PET-OMat-S (machine-learned potential) run on tetragonal WCo8 (space group I4/mmm, no. 139) finished: formation enthalpy = 0.05 eV/atom